DFT results

When C2InSeZr4 (P-6m2, no. 187) is calculated with r2SCAN meta-GGA, the stiffness coefficient c11 is 279 GPa, the stiffness coefficient c12 is 71.5 GPa, the stiffness coefficient c13 is 73.8 GPa, the stiffness coefficient c33 is 260 GPa and the stiffness coefficient c44 is 97.1 GPa.

We ran r2SCAN meta-GGA on CuF6Ga (R-3, no. 148) and found that its stiffness coefficient c15 is 1.6 GPa.

When MgPd5 (Cmmm, no. 65) is calculated with r2SCAN meta-GGA, the stiffness coefficient c11 is 191 GPa, the stiffness coefficient c12 is 139 GPa, the stiffness coefficient c13 is 145 GPa, the stiffness coefficient c22 is 196 GPa, the stiffness coefficient c23 is 133 GPa and the stiffness coefficient c33 is 195 GPa.

We ran r2SCAN+U on AgO8S2V (R-3, no. 148) and found that its stiffness coefficient c15 is 1.5 GPa.

We ran r2SCAN+rVV10 on Cu2LaSr (R3m, no. 160) and found that its stiffness coefficient c11 is 56.7 GPa, its stiffness coefficient c12 is 35.6 GPa, its stiffness coefficient c13 is 17.9 GPa, its stiffness coefficient c33 is 35.7 GPa, its stiffness coefficient c44 is 8.9 GPa and its stiffness coefficient c14 is 3.8 GPa.

We ran r2SCAN+U on TlMnF4·H2O (C2/c, no. 15) and found that its stiffness coefficient c46 is -0.4 GPa.

When In4IrPtY2 (Amm2, no. 38) is calculated with r2SCAN meta-GGA, the stiffness coefficient c11 is 119 GPa, the stiffness coefficient c12 is 100 GPa, the stiffness coefficient c13 is 74.4 GPa, the stiffness coefficient c22 is 150 GPa, the stiffness coefficient c23 is 78.8 GPa and the stiffness coefficient c33 is 151 GPa.

We ran r2SCAN meta-GGA on Fe6GeNi (C2/m, no. 12) and found that its stiffness coefficient c11 is 271 GPa, its stiffness coefficient c12 is 126 GPa, its stiffness coefficient c13 is 97.2 GPa, its stiffness coefficient c22 is 244 GPa, its stiffness coefficient c23 is 111 GPa and its stiffness coefficient c33 is 296 GPa.

When Ti2MnFePt2Al2 (P-4m2) is calculated with r2SCAN meta-GGA, the stiffness coefficient c11 is 342 GPa, the stiffness coefficient c12 is 107 GPa, the stiffness coefficient c13 is 140 GPa, the stiffness coefficient c33 is 312 GPa, the stiffness coefficient c44 is 118 GPa and the stiffness coefficient c66 is 82.9 GPa.

When wurtz-kesterite Cu2S4SiZn is calculated with r2SCAN meta-GGA, the stiffness coefficient c11 is 176 GPa, the stiffness coefficient c12 is 51.0 GPa, the stiffness coefficient c13 is 48.9 GPa, the stiffness coefficient c22 is 139 GPa, the stiffness coefficient c23 is 64.4 GPa and the stiffness coefficient c33 is 133 GPa.

We ran r2SCAN meta-GGA on O8Se2SrU (P-1, no. 2) and found that its stiffness coefficient c24 is 6.5 GPa, its stiffness coefficient c25 is 0.4 GPa, its stiffness coefficient c26 is -17.7 GPa, its stiffness coefficient c34 is 6.9 GPa, its stiffness coefficient c35 is 17.7 GPa and its stiffness coefficient c36 is 3.3 GPa.

We ran r2SCAN meta-GGA on CaF4Zn (I41/a, no. 88) and found that its stiffness coefficient c11 is 132 GPa, its stiffness coefficient c12 is 64.6 GPa, its stiffness coefficient c13 is 47.0 GPa, its stiffness coefficient c33 is 122 GPa, its stiffness coefficient c44 is 23.7 GPa and its stiffness coefficient c66 is 9.7 GPa.